DFT results

Compound, Symmetry, Theory, Remark, Result
CsCdTlCl6, P312, rev-vdW-DF2, -, VRH shear modulus G 5.09 GPa; Hill-averaged Young's modulus 13.70 GPa; elastic stiffness coefficient c11 30.62 GPa; elastic stiffness coefficient c12 18.11 GPa; elastic stiffness coefficient c13 11.71 GPa
CoCu2SiSe4, I-42m, MACE-MPA-0 (machine-learned potential), not the ground state, VRH shear modulus G 22.57 GPa; Hill-averaged Young's modulus 60.62 GPa; elastic stiffness coefficient c11 81.91 GPa; elastic stiffness coefficient c12 56.32 GPa; elastic stiffness coefficient c13 54.65 GPa; elastic stiffness coefficient c33 82.50 GPa
Y2GaSi2, Immm, PET-MAD-S 1.6 (machine-learned potential), -, VRH shear modulus G 47.79 GPa; Hill-averaged Young's modulus 116.7 GPa; Hill-averaged Poisson ratio 0.221; polycrystalline P-wave velocity 5.201 km/s; aggregate shear-wave velocity V_S 3.112 km/s; Debye temperature (elastic) 375.0 K
Mg5Co, P4/mmm, MACE-MPA-0 (machine-learned potential), doubtful: it relaxed to a cell whose proportions differ from the given one's by over 8%, VRH shear modulus G 21.55 GPa; Hill-averaged Young's modulus 55.80 GPa; elastic stiffness coefficient c11 83.28 GPa; elastic stiffness coefficient c12 25.81 GPa; elastic stiffness coefficient c13 37.39 GPa; elastic stiffness coefficient c33 48.92 GPa
Zr2GaAl3, R-3m, PBEsol, -, VRH shear modulus G 96.01 GPa; Hill-averaged Young's modulus 227.8 GPa; elastic stiffness coefficient c11 249.3 GPa; elastic stiffness coefficient c12 57.30 GPa; elastic stiffness coefficient c13 57.44 GPa; elastic stiffness coefficient c33 246.5 GPa
Ti4PtAg, P4/mmm, EAM (force field), doubtful: it relaxed to a cell whose proportions differ from the given one's by over 8%, VRH shear modulus G 30.12 GPa; Hill-averaged Young's modulus 82.72 GPa; elastic stiffness coefficient c11 162.8 GPa; elastic stiffness coefficient c12 60.78 GPa; elastic stiffness coefficient c13 100.0 GPa; elastic stiffness coefficient c33 129.7 GPa
Ga3Al2AsBi4, Imm2, PET-OMat-S (machine-learned potential), -, VRH shear modulus G 23.14 GPa; Hill-averaged Young's modulus 57.95 GPa; Hill-averaged Poisson ratio 0.253; polycrystalline P-wave velocity 3.361 km/s; aggregate shear-wave velocity V_S 1.934 km/s; Debye temperature (elastic) 202.4 K
TiWPtAl5, Pmm2, PET-OMat-S (machine-learned potential), -, VRH shear modulus G 81.34 GPa; Hill-averaged Young's modulus 203.7 GPa; Hill-averaged Poisson ratio 0.252; polycrystalline P-wave velocity 5.693 km/s; aggregate shear-wave velocity V_S 3.278 km/s; Debye temperature (elastic) 435.6 K
NiPtH6, R-3, SevenNet-l3i5 (machine-learned potential), -, VRH shear modulus G 15.51 GPa; Hill-averaged Young's modulus 42.55 GPa; elastic stiffness coefficient c11 75.70 GPa; elastic stiffness coefficient c12 31.56 GPa; elastic stiffness coefficient c13 54.96 GPa; elastic stiffness coefficient c33 76.69 GPa
HfNiTi2Si4, Pm, PET-OMat-S (machine-learned potential), -, VRH shear modulus G 47.27 GPa; Hill-averaged Young's modulus 124.7 GPa; Hill-averaged Poisson ratio 0.319; polycrystalline P-wave velocity 5.438 km/s; aggregate shear-wave velocity V_S 2.805 km/s; Debye temperature (elastic) 376.0 K
ordered Sc0.75In0.125Al0.125N, R3m, PBEsol, -, VRH shear modulus G 143.0 GPa; Hill-averaged Young's modulus 350.6 GPa; elastic stiffness coefficient c11 421.8 GPa; elastic stiffness coefficient c12 120.0 GPa; elastic stiffness coefficient c13 100.5 GPa
InGaBAs3, Imm2, PBEsol, -, VRH shear modulus G 41.07 GPa; Hill-averaged Young's modulus 104.7 GPa; Hill-averaged Poisson ratio 0.275; Vickers hardness predicted by an empirical model 6.201 GPa; polycrystalline P-wave velocity 4.885 km/s; aggregate shear-wave velocity V_S 2.723 km/s
WRu5Si4, P4/mmm, PET-MAD-S 1.6 (machine-learned potential), -, VRH shear modulus G 124.1 GPa; Hill-averaged Young's modulus 317.3 GPa; elastic stiffness coefficient c11 438.2 GPa; elastic stiffness coefficient c12 128.9 GPa; elastic stiffness coefficient c13 148.2 GPa; elastic stiffness coefficient c33 425.2 GPa
RbScTe2, R-3m, PET-MAD-S 1.6 (machine-learned potential), -, VRH shear modulus G 20.97 GPa; Hill-averaged Young's modulus 51.76 GPa; elastic stiffness coefficient c11 60.74 GPa; elastic stiffness coefficient c12 14.82 GPa; elastic stiffness coefficient c13 20.42 GPa; elastic stiffness coefficient c33 59.67 GPa
Ti2W5, R-3m, PET-OMAD-S (machine-learned potential), -, VRH shear modulus G 69.04 GPa; Hill-averaged Young's modulus 188.0 GPa; elastic stiffness coefficient c11 319.0 GPa; elastic stiffness coefficient c12 184.4 GPa; elastic stiffness coefficient c13 173.7 GPa; elastic stiffness coefficient c33 336.8 GPa
Ru4NiRh3P4, P-43m, SevenNet-0 (machine-learned potential), -, VRH shear modulus G 55.28 GPa; Hill-averaged Young's modulus 154.1 GPa; elastic stiffness coefficient c11 344.4 GPa; elastic stiffness coefficient c12 191.3 GPa; elastic stiffness coefficient c44 44.38 GPa; Hill-averaged Poisson ratio 0.394
Ru2Pd4NiPtGe4, I-42m, SevenNet-l3i5 (machine-learned potential), -, VRH shear modulus G 24.58 GPa; Hill-averaged Young's modulus 70.20 GPa; maximum phonon frequency at Γ (simulation cell) 280.7 cm^-1; Hill-averaged Poisson ratio 0.428; polycrystalline P-wave velocity 4.293 km/s; aggregate shear-wave velocity V_S 1.526 km/s
YSc2Au3, P4/mmm, PET-OMat-S (machine-learned potential), -, VRH shear modulus G 25.53 GPa; Hill-averaged Young's modulus 70.26 GPa; elastic stiffness coefficient c11 110.6 GPa; elastic stiffness coefficient c12 85.47 GPa; elastic stiffness coefficient c13 83.72 GPa; elastic stiffness coefficient c33 122.9 GPa
Cu2AgVTe4, P-42m, PBEsol, -, VRH shear modulus G 15.54 GPa; Hill-averaged Young's modulus 39.72 GPa; maximum phonon frequency at Γ (simulation cell) 280.2 cm^-1; Hill-averaged Poisson ratio 0.278; polycrystalline P-wave velocity 2.840 km/s; aggregate shear-wave velocity V_S 1.574 km/s
NaAsS2, R-3m, PET-OMat-S (machine-learned potential), -, VRH shear modulus G 30.27 GPa; Hill-averaged Young's modulus 75.49 GPa; elastic stiffness coefficient c11 104.3 GPa; elastic stiffness coefficient c12 27.42 GPa; elastic stiffness coefficient c13 26.74 GPa; elastic stiffness coefficient c33 80.31 GPa
ScZn2Ga, P4/mmm, PET-OMat-S (machine-learned potential), -, VRH shear modulus G 28.62 GPa; Hill-averaged Young's modulus 76.20 GPa; elastic stiffness coefficient c11 96.39 GPa; elastic stiffness coefficient c12 88.08 GPa; elastic stiffness coefficient c13 50.97 GPa; elastic stiffness coefficient c33 108.1 GPa
ZrNbGe2Sb2, P4mm, PET-MAD-S 1.6 (machine-learned potential), -, VRH shear modulus G 79.17 GPa; Hill-averaged Young's modulus 186.8 GPa; elastic stiffness coefficient c11 162.5 GPa; elastic stiffness coefficient c12 69.71 GPa; elastic stiffness coefficient c13 47.66 GPa; elastic stiffness coefficient c33 222.1 GPa
Na2CoSnO4, P2/m, PBEsol, -, VRH shear modulus G 59.28 GPa; Hill-averaged Young's modulus 149.5 GPa; largest local magnetic moment (spin contribution) 2.537 μ_B; Hill-averaged Poisson ratio 0.261; polycrystalline P-wave velocity 5.905 km/s; aggregate shear-wave velocity V_S 3.358 km/s
Ba3La4O9, R-3, MACE-MPA-0 (machine-learned potential), -, VRH shear modulus G 30.00 GPa; Hill-averaged Young's modulus 80.77 GPa; elastic stiffness coefficient c11 140.1 GPa; elastic stiffness coefficient c12 73.19 GPa; elastic stiffness coefficient c13 52.29 GPa; elastic stiffness coefficient c33 151.6 GPa
CuAgAl10, C2/m, MACE-MPA-0 (machine-learned potential), -, VRH shear modulus G 27.64 GPa; Hill-averaged Young's modulus 74.97 GPa; maximum phonon frequency at Γ (simulation cell) 286.6 cm^-1; enthalpy of mixing ΔH_mix from the P-3m1 end members AgAl5 and CuAl5 4.066 meV/atom; Hill-averaged Poisson ratio 0.356; polycrystalline P-wave velocity 5.713 km/s
Zr2PtRuSi2, Pmn2_1, PET-OMAD-S (machine-learned potential), -, VRH shear modulus G 89.70 GPa; Hill-averaged Young's modulus 230.7 GPa; Hill-averaged Poisson ratio 0.286; polycrystalline P-wave velocity 5.669 km/s; aggregate shear-wave velocity V_S 3.103 km/s; Debye temperature (elastic) 409.8 K
MgY3O, Pm-3m, LDA, -, VRH shear modulus G 52.61 GPa; Hill-averaged Young's modulus 129.4 GPa; elastic stiffness coefficient c11 145.7 GPa; elastic stiffness coefficient c12 46.62 GPa; elastic stiffness coefficient c44 54.76 GPa; Hill-averaged Poisson ratio 0.229
ZnAlBSe4, I-4, SevenNet-0 (machine-learned potential), -, VRH shear modulus G 20.99 GPa; Hill-averaged Young's modulus 54.48 GPa; elastic stiffness coefficient c11 60.27 GPa; elastic stiffness coefficient c12 27.52 GPa; elastic stiffness coefficient c13 40.65 GPa; elastic stiffness coefficient c33 76.67 GPa
SrMg2Rh, R3m, SevenNet-l3i5 (machine-learned potential), -, VRH shear modulus G 17.74 GPa; Hill-averaged Young's modulus 45.85 GPa; elastic stiffness coefficient c11 70.32 GPa; elastic stiffness coefficient c12 26.19 GPa; elastic stiffness coefficient c13 19.74 GPa; elastic stiffness coefficient c33 61.02 GPa
AgAlCl3Br, P1, PBEsol, -, VRH shear modulus G 3.20 GPa; Hill-averaged Young's modulus 8.14 GPa; Hill-averaged Poisson ratio 0.272; polycrystalline P-wave velocity 1.831 km/s; aggregate shear-wave velocity V_S 1.024 km/s
ordered In0.5Al1.5PBi, Amm2, PBEsol, -, VRH shear modulus G 26.74 GPa; Hill-averaged Young's modulus 69.24 GPa; maximum phonon frequency at Γ (simulation cell) 369.3 cm^-1; Hill-averaged Poisson ratio 0.295; polycrystalline P-wave velocity 4.194 km/s; aggregate shear-wave velocity V_S 2.262 km/s
CaGeTeSe, P2/m, PET-MAD-S 1.6 (machine-learned potential), -, VRH shear modulus G 32.38 GPa; Hill-averaged Young's modulus 79.49 GPa; maximum phonon frequency at Γ (simulation cell) 235.4 cm^-1; Hill-averaged Poisson ratio 0.227; polycrystalline P-wave velocity 4.364 km/s; aggregate shear-wave velocity V_S 2.592 km/s